When a 2D sheet of TaLuS₂Se₂ (+0.5% biaxial strain in its plane) is calculated with rSCAN (remark: doubtful), the work function is 5.9 eV. We ran Stillinger-Weber (force field) on ZnHgSSe [Pmm2] (-3% biaxial strain in the (001) plane) and found that its energy relative to the unstrained cell is 10.63 meV/atom and its mean in-plane stress, positive in tension is -2.319 GPa.